DFT (r2SCAN) predicts that ordered Sr0.5Ca0.5TeO3 (P1) has a net magnetic moment μ of 0.00 μB/atom.

r²SCAN, of the electrons alone, at long wavelengths gives Li4(BH4)Cl3 (P63cm) a refr. index of 1.556 and an optical anisotropy Δn of 0.008.

DFT (PBE) gives Zr2NbCuZn2 (P4/mmm) a crystallographic density Dx of 7.53 g/cm³, an energy relative to the most stable decomposition products of 96 meV atom⁻¹, a cohesive energy Ec of 4.31 eV/atom and a Fermi-level density of states of 0.82 per eV per atom.

DFT (r2SCAN) gives Sc2(CN2)3 (R-3c) a high-frequency dielectric constant ε∞ (r2SCAN) of 4.33.

hybrid DFT (HSE06) predicts that NaBeP (P63/mmc) has a net magnetic moment μ of 0.00 μB/atom.

r²SCAN+rVV10 gives RbAsF6 (R-3) a mean atomic volume of 14.3 Å^3/atom.

r²SCAN+rVV10 predicts that BaSnTeS (P4/nmm) has a heat of formation of -1.31 eV/atom.

DFT (r2SCAN) predicts that WPt (P4/mmm) has a crystallographic density Dx of 20.58 g/cm³, an energy relative to the most stable decomposition products of 97 meV atom⁻¹, a cohesive energy Ec of 6.99 eV/atom and a Fermi-level density of states of 0.70 per eV per atom.

DFT (PBEsol) gives Sc2OsZn (Fm-3m) a resistivity ρ at 300 K of 15.3 μΩ·cm.

DFT (r2SCAN) predicts that Ca2AlVO6 (C2/m) has a crystallographic density Dx of 4.11 g/cm³, an energy relative to the most stable decomposition products of 49 meV atom⁻¹ and a cohesive energy Ec of 6.06 eV/atom.

DFT (r2SCAN) gives PaPtP (I41md) a mean atomic volume of 19.1 Å^3/atom.

DFT (r2SCAN) predicts that CaSnO3 (R3c) has a heat of formation of -2.47 eV/atom.